r2SCAN+rVV10 gives (010)-oriented α-phase MoO<sub>3</sub> (initially adsorbate-free) with 2 F substituted per O removed, at 10.8 O removed per nm² (periodic surface cell, 1.29 nm² in area) (remark: a rebuilt layer, which a real surface needn't reach; from a provisional projection; the slab may be too thin) a F-Mo ICOHP (avg.), added F attached to 1 Mo of -5.85 eV and a mean ICOBI per F–Mo bond, added F with 1 Mo neighbours of 0.75.